First-principles data

We ran N12 on neutral Na on the La site (Na_La) in LaSr2NaS4 [P2/m] (vs. pure elements, 32 atoms/cell) (remark: doubtful: it includes the strain energy of another functional's geometry) and found that its ΔE_f is 6.05 eV. We ran DFT (r2SCAN) on a neutral Sb interstitial in La2Pd4AuSb3 [P-4m2] (30-atom cell, from the pure elements) (remark: doubtful: it includes the strain energy of another functional's geometry) and found that its ΔE_f is 2.28 eV. When neutral Cu on the Ga site (Cu_Ga) in Ga2Cu7Ca3 [C2/m] (vs. pure elements, 36 atoms/cell) is calculated with MACE-MPA-0 (machine-learned potential), the ΔE_f is 0.34 eV. We ran DFT (PBEsol) on a neutral interstitial O atom (O_i) in Au2Ca [Imma] (Ca-rich limit, 24-atom supercell) and found that its ΔE_f is -2.40 eV. When neutral Si on the Ru site (Si_Ru) in IrRuCaSi2 [I-4m2] (vs. pure elements, 25 atoms/cell) is calculated with r2SCAN+SOC, the ΔE_f is 2.14 eV. We ran DFT (r2SCAN) on a neutral Rh-on-La antisite in La4Rh3 [I-43d] (28-atom cell, La-rich) and found that its ΔE_f is 3.46 eV. We ran PET-MAD-S 1.6 (machine-learned potential) on a neutral Cd monovacancy (V_Cd) (site 3 of 3) in Cd3Pb4S7 [Cm] (vs. pure elements, 42 atoms/cell) and found that its ΔE_f is 2.00 eV. We ran DFT (r2SCAN) on a neutral O monovacancy (V_O) (site 1 of 4) in Sn2TaBa3O9 [P2/m] (vs. pure elements, 30 atoms/cell) and found that its ΔE_f is 2.44 eV. When neutral Nb on the Sb site (Nb_Sb) in Ga2Nb5Sb [I4/mcm] (vs. pure elements, 32 atoms/cell) is calculated with DFT (r2SCAN), the ΔE_f is 2.75 eV. We ran hybrid DFT (HSE06) on the neutral N self-interstitial (N_i) in MoCrCN [P-3m1] (vs. pure elements, 32 atoms/cell) (remark: doubtful: it includes the strain energy of another functional's geometry) and found that its ΔE_f is 3.32 eV. We ran DFT (r2SCAN) on a neutral N vacancy (site 3 of 4) in Sc6AlN7 [C2/m] (42-atom cell, from the pure elements) and found that its ΔE_f is 4.11 eV. When a neutral Sn monovacancy (V_Sn) (site 2 of 3) in Sn4Pt3MnBa2 [P-4m2] (vs. pure elements, 30 atoms/cell) is calculated with PET-OMat-S (machine-learned potential), the ΔE_f is 1.69 eV.